Computed values

compound	space group	system	theory	remark	result
RuIr5Ga4	P4/mmm, tetragonal	(110) face, d_slab = 8.0 Å	HSE06	doubtful: it includes the strain energy of another functional's geometry	surface energy 2.0 J/m²
Na4H4Cl5F3	Cm	-	PET-MAD-S 1.6+D3(BJ) (machine-learned potential)	-	bulk modulus 19 GPa